Q: What does rVV10 give for CdGeSe2 (#99) (on the lattice of CdSnSe2)?
A: The electronic density of states near the Fermi level (within about 0.2 eV) is 0.250 states/eV per atom and the Fermi velocity averaged over the Fermi surface is 4.114 10⁵ m/s.

Task: estimate the LDA result for In2GaSb3 (#156) (remark: doubtful).
Answer: electronic density of states near the Fermi level (within about 0.2 eV) 0.033 states/eV per atom

Task: estimate the r²SCAN result for ordered Ta0.25Nb0.75C (#47) (+1.5% uniaxial strain along [001]).
Answer: electronic density of states near the Fermi level (within about 0.2 eV) 0.333 states/eV per atom, E_strained − E_unstrained 3.630 meV per atom and uniaxial stress (tension positive) 6.718 GPa

Q: What does PBEsol give for Mo (#225)?
A: The electronic density of states near the Fermi level (within about 0.2 eV) is 1.244 states/eV per atom and the Fermi velocity averaged over the Fermi surface is 5.524 10⁵ m/s.

Task: estimate the PBE result for NbWS4 (#187) (+4.5% biaxial strain in the (0001) plane).
Answer: electronic density of states near the Fermi level (within about 0.2 eV) 0.486 states/eV per atom

Task: estimate the PBEsol result for CuAl3 (#65).
Answer: electronic density of states near the Fermi level (within about 0.2 eV) 0.348 states/eV per atom, Fermi velocity averaged over the Fermi surface 11.31 10⁵ m/s, G_H 51.48 GPa, Hill-averaged Young's modulus 133.4 GPa, Poisson's ratio ν_H in the Hill approximation 0.295 and v_L (polycrystal) 6.570 km/s

Task: estimate the PBEsol result for LiLu2Pt (#225).
Answer: electronic density of states near the Fermi level (within about 0.2 eV) 0.702 states/eV per atom and Fermi velocity averaged over the Fermi surface 3.177 10⁵ m/s

Q: What does PBE give for La2Ni2I (#187)?
A: The electronic density of states near the Fermi level (within about 0.2 eV) is 0.918 states/eV per atom.

Q: What does SCAN give for KLaFeTaO6 (F-43m) (remark: doubtful: the cells may be in different spin or electronic states, so their differences needn't come from the stated change)?
A: The electronic density of states near the Fermi level (within about 0.2 eV) is 0.636 states/eV per atom, the spin polarization near the Fermi level is -44.45 % and the largest local magnetic moment (spin contribution) is 1.934 μ_B.

Q: What does LDA give for Ta2NbCN2 (Pm) (on the lattice of Ta2VCN2)?
A: The electronic density of states near the Fermi level (within about 0.2 eV) is 0.223 states/eV per atom.

Task: estimate the PBEsol result for L12 PdFe3 (Pm-3m).
Answer: electronic density of states near the Fermi level (within about 0.2 eV) 1.091 states/eV per atom, Fermi velocity averaged over the Fermi surface 3.200 10⁵ m/s, spin polarization near the Fermi level -66.46 % and largest local magnetic moment (spin contribution) 2.698 μ_B

Task: estimate the LDA result for SnSiGe2 (Pmm2) (remark: doubtful: the k-mesh, or the interpolation on it, may be too coarse).
Answer: electronic density of states near the Fermi level (within about 0.2 eV) 0.366 states/eV per atom

Task: estimate the r²SCAN result for NbWS3Te (#156) (+1.6% biaxial strain in the (0001) plane).
Answer: electronic density of states near the Fermi level (within about 0.2 eV) 0.465 states/eV per atom

Q: What does SCAN give for HfWN2 (#187) (at 4 GPa)?
A: The electronic density of states near the Fermi level (within about 0.2 eV) is 0.202 states/eV per atom and the Fermi velocity averaged over the Fermi surface is 2.909 10⁵ m/s.

Q: What does GFN1-xTB (tight binding) give for GeC (#187)?
A: The electronic density of states near the Fermi level (within about 0.2 eV) is 0.514 states/eV per atom, the Fermi velocity averaged over the Fermi surface is 6.728 10⁵ m/s and the energy relative to the P63/mmc phase is 1109 meV per atom.

Q: What does PBEsol give for Ru5Ir (#155) (-1% uniaxial strain along [11-20])?
A: The electronic density of states near the Fermi level (within about 0.2 eV) is 0.815 states/eV per atom, the E_strained − E_unstrained is 2.301 meV per atom and the uniaxial stress (tension positive) is -5.500 GPa.